Crystal & System & Theory & Remark & Net spin moment (charge state 0) [μB] & Shortest distance across the vacancy, Si-Si (charge state 0) [Å] \\
\hline
V_C near the 4H-SiC/SiO$_2$ interface, SiO$_2$ on both polar faces & 3.1 Å into the 4H-SiC from interface 2, the C face, (000-1), of 4H-SiC against SiO2, at a site bonded to 4 Si & hybrid DFT (HSE06) & one site in one model; the carrier is trapped on other atoms nearby & 0.00 & 2.98 \\